DFT results

crystal, case, theory, remark, result
"initially bare Ni(110), after adsorbing 23.6 H per nm²", "reaction H(g) → H(surface), 0.68 nm² cell", rev-vdW-DF2//r2SCAN+rVV10, r2SCAN+rVV10 missed its lab check; its electronic state is in doubt, average reaction energy from zero to this coverage -2.79 eV
"Cl-covered Si(100) at 6.8 Cl atoms/nm², starting from the clean p(2×2) buckled-dimer surface", "reaction HCl(g) → Cl(surface) + 1/2 H2(g), surface area of 1.18 nm² per cell", HSE06//r2SCAN+rVV10, r2SCAN+rVV10 missed its lab check on metals, average reaction energy from zero to this coverage -1.69 eV
a-HfO2 (6.7 OH/nm²) with 3.3 HF/nm² adsorbed, "reaction HF(g) → HF(surface, split or whole), surface area of 1.20 nm² per cell", RPBE//r2SCAN+rVV10, "not checked against measurements; a rebuilt layer, which a real surface needn't reach; one patch of a glass that a learned potential made", average reaction energy from zero to this coverage -0.99 eV; mean ΔE_rxn from 1.7 nm⁻² up to this coverage -0.74 eV
"initially bare MgO(100), after replacing 5.7 O per nm² by 2 F each", "reaction O(surface) + F2(g) → 2 F(surface) + 1/2 O2(g), 1.41 nm² cell", HSE06//r2SCAN+rVV10, "not checked against measurements; a rebuilt layer, which a real surface needn't reach", average reaction energy from zero to this coverage -5.43 eV
"initially bare TiN(100), after adsorbing 2.8 Cl per nm²", "reaction 1/2 Cl2(g) → Cl(surface), 0.71 nm² cell", rev-vdW-DF2//r2SCAN+rVV10, not checked against measurements, average reaction energy from zero to this coverage -2.41 eV; mean ΔE_rxn from 1.4 nm⁻² up to this coverage -2.31 eV
"initially bare Cu(111), after adsorbing 6.1 O per nm²", "reaction H2O(g) → O(surface) + H2(g), 0.66 nm² cell", r2SCAN+rVV10, this method missed its lab check, average reaction energy from zero to this coverage 0.70 eV
"bare RuAl(110) following iodine adsorption, 1.0 × 10¹⁴ cm⁻² I added", "reaction HI(g) → I(surface) + 1/2 H2(g), surface area of 1.00 nm² per cell", RPBE//r2SCAN+rVV10, r2SCAN+rVV10 missed its lab check; its electronic state is in doubt; r2SCAN+rVV10's magnetism here may be an artefact, average reaction energy from zero to this coverage -1.61 eV
"rearranged form of fluorinated wurtzite ZnO(10-10), with F, after adsorbing 0.7 HF per nm²", "reaction HF(g) → HF(surface, split or whole), 1.34 nm² cell", rev-vdW-DF2//r2SCAN+rVV10, "not checked against measurements; a rebuilt layer, which a real surface needn't reach", average reaction energy from zero to this coverage -1.17 eV
"initially bare Ge(100), with buckled dimers (p(2×2)), after adsorbing 6.3 H per nm²", "reaction 1/2 H2(g) → H(surface), 1.28 nm² cell", RPBE//r2SCAN+rVV10, r2SCAN+rVV10 missed its lab check on metals, average reaction energy from zero to this coverage -0.38 eV; mean ΔE_rxn from 4.7 nm⁻² up to this coverage -0.40 eV
"F-modified α-quartz SiO2(0001) with F in place of 3.5 OH per nm², on a surface of 9.7 geminal silanols per nm²", "reaction OH(surface) + HF(g) → F(surface) + H2O(g), surface area of 1.44 nm² per cell", RPBE//r2SCAN+rVV10, not checked against measurements, average reaction energy from zero to this coverage -0.28 eV; mean ΔE_rxn from 0.7 nm⁻² up to this coverage -0.30 eV
"β-Si3N4(0001) terminated by 6.0 NH2 and 6.0 NH per nm², after substitution of 4.0 NH2 per nm² by Br", "reaction NH2(surface) + HBr(g) → Br(surface) + NH3(g), surface area of 1.50 nm² per cell", RPBE//r2SCAN+rVV10, not checked against measurements, average reaction energy from zero to this coverage -0.33 eV; mean ΔE_rxn from 2.0 nm⁻² up to this coverage -0.25 eV
"F-substituted hydroxylated β-Ga2O3(010) (8.7 OH/nm² replaced, out of 5.8 terminal and 5.8 bridging OH/nm²)", "reaction OH(surface) + 1/2 F2(g) → F(surface) + 1/2 O2(g) + 1/2 H2(g), surface area of 1.37 nm² per cell", RPBE//r2SCAN+rVV10, "not checked against measurements; a rebuilt layer, which a real surface needn't reach", average reaction energy from zero to this coverage -0.64 eV